DFT results

Crystal	Symmetry	System	Method	Remark	Result
the reaction Ru(EtCp)(dmpd)* + O* → Ru(CH3C(CH2)CHC(CH2)CH2)(EtCp)* + OH* on Ru(10-15)	-	dmpd: 2,4-dimethylpentadienyl	r2SCAN+rVV10//rev-vdW-DF2	the same calculation in rev-vdW-DF2 missed its lab check; the barrier may be far too high, as the path may not begin at the reactant's lowest pose	Ea relative to separately adsorbed reactants 1.79 eV
gas-phase dissociative ionization e⁻ + SeMe(NEt2) → SeMe⁺ + NEt2 + 2 e⁻	-	-	B2GP-PLYP-D3(BJ)//ωB97X-D3(BJ)	not checked against measurements	0 K thermochemical threshold energy 10.80 eV
adsorbed Nb cluster of size n = 2 on Cu(100)	-	lowest form found, unreacted with the surface	GGA-PBEsol	the same calculation in r2SCAN+rVV10 missed its lab check	Eb = [n E_adatom/slab − E_cluster/slab − (n − 1) E_slab]/n 1.37 eV; ΔE for detaching one adatom to infinite separation on the surface 2.73 eV; formation energy per atom with respect to bulk metal 1.94 eV
Si–O bond scission in Si(CH3)(OH)2-OSiH3, a molecular model of low-k organosilicate glass, via acidic hydrolysis with H3O⁺ in water	-	1 further explicit water, etchant at 1 mol/L, associative path	PBE0-D3(BJ)/SMD//B3LYP-D4	this method missed its lab check; with so few waters the barrier may be far off	largest free energy barrier at 25 °C measured from the reactants or any preceding minimum 82.4 kJ mol⁻¹; common logarithm of the transition-state theory (TST) rate per bond per second in 1 molar etchant at 25 °C -1.7
amorphous Si2N2O terminated with 1.7 NH2, 3.4 OH and 3.4 NH per nm²	-	F atom (in C2HF3O2; bonded to C; one of 3 alike) of reacted CF3COOH (inserted into a surface Si-N bond), coverage 0.85 per nm²	r2SCAN ΔSCF on r2SCAN+rVV10 geometries	not checked against measurements; one small patch, and a learned potential made the glass; the surface is metastable, as it has a lower form; other products may be lower	F 1s core-level shift (CLS) from the line of F bound to C in gas-phase CF3COOH -1.45 eV; initial-state contribution to the F 1s core-level shift relative to F bonded to C in gas-phase CF3COOH -0.45 eV; final-state term of ΔBE(F 1s) vs. gas-phase CF3COOH (reference F bonded to C) -1.00 eV
amorphous In-Ga-Zn-O (In:Ga:Zn = 1:3:6)	-	O atom (neighbours Ga at 1.83 Å (which has 4 O), Zn at 1.90 Å (4 O), Zn at 2.08 Å (4 O); 2.6 Å from the defect) at an O vacancy with one H 2.5 Å away (charge -1; as H on metal; the missing O was bonded to 1 Ga and 2 Zn; the metals nearest to the vacant site are Zn at 1.3 Å, Ga at 1.7 Å, Ga at 2.8 Å, Zn at 2.9 Å and Zn at 3.4 Å)	r²SCAN	such values missed their lab check; a learned potential made the glass; metals trap two of the electrons, and in HSE06 such forms are almost never as stable as charge +1	nuclear quadrupole coupling constant C_Q of ¹⁷O 4.36 MHz; asymmetry ηQ of the quadrupole coupling tensor 0.12
Ga2O3 in the amorphous state	-	one Ne atom, at one cell's lowest site, centred 2.24 Å from the nearest atom of the undisturbed glass, closest contact Ne to O 2.43 Å	PBE0-D3(BJ) on r2SCAN+rVV10 geometries	not checked against measurements; a learned potential made the glass	incorporation energy relative to the isolated gas species (negative if bound) 0.43 eV
scission of Zr(CH2)(CH3)* into Zr(CH3)* and CH2* on Al-terminated ZrAl3 (110) in the D0₂₃ (ZrAl3-type) structure	-	-	r2SCAN+rVV10//rev-vdW-DF2	this method puts whole depositions too far uphill	ΔrE for separately adsorbed species 0.26 eV
α-cristobalite SiO2(101) slab terminated by 2.4 Me3SiO and 2.4 OH groups per nm² of surface	-	C atom (in C5H5F3O2; bonded to H and 2 C) of reacted trifluoroacetylacetone (enol) (turned into C6H8F3O2 (with CH3 from the slab, on Si)), coverage 0.61 per nm²	r2SCAN ΔSCF on r2SCAN+rVV10 geometries	not checked against measurements; one of several forms of this termination; other products may be lower	core-level C 1s binding-energy shift (relative to C bonded to H and 2 C in gaseous Htfac) -1.95 eV; initial-state part of the C 1s shift (relative to C bonded to H and 2 C in gaseous Htfac) -1.11 eV; final-state (screening) part of the C 1s shift (relative to C bonded to H and 2 C in gaseous Htfac) -0.84 eV
gas-phase ligand exchange NbH3Cp2 + Zn(C2H5)2 → NbH2(C2H5)Cp2 + ZnH(C2H5)	-	-	ωB97M-V//ωB97X-D3(BJ)	not checked against measurements	enthalpy of the singlet transition state relative to the separated reactants at 298 K 136.4 kJ mol⁻¹
SiO2 on Si0.75Ge0.25(110) pseudomorphic to Si	-	O atom (bonded to 2 Si at 1.62 Å with an angle of 141°; 2.0 Å from the defect's centre; 1.8 Å into the amorphous SiO2 from the interface) at a Si dangling bond (backed by two O and one Si) with added F (charge 0; 1.7 Å into the amorphous SiO2 from the interface) in a stack	HSE06 ΔSCF	atoms' shifts narrowly missed their lab check; one small model of the interface	ΔEB(O 1s) relative to the same atom in the defect-free system 0.21 eV
monoclinic HfO2	P21/c	Nb on Hf's site next to interstitial N, charge 0, on the O site with 3 Hf at 2.04 to 2.14 Å, atom: Nb with 7 O at 1.98 to 2.31 Å and 1 N at 2.02 Å, part of the defect	r2SCAN ΔSCF	such values missed their lab check, which had only other elements	Nb 3d core-level binding energy shift relative to substitutional Nb on the Hf site in charge state +1 -0.86 eV; initial-state contribution to the Nb 3d core-level shift relative to substitutional Nb on the Hf site in charge state +1 -0.72 eV; final-state component of the Nb 3d CLS (vs. Nb_Hf with q = +1) -0.14 eV